BiGaO₃ (R3̄, #148), S on the O site (SO), 1 out of 24 by vdW-DF2 (remark: doubtful: it relaxed to a cell whose proportions differ from the given one's by over 8%) -> energy of substitution 2.3 eV
Mo₄C₃Si (Pmm2, #25), neutral Si on the C site (SiC) (site 3 of 3), supercell of 32 atoms by DFT (r2SCAN) -> mean outward relaxation of the nearest neighbours around the defect 0.140 Å, maximum displacement of a host atom from its unrelaxed position 0.171 Å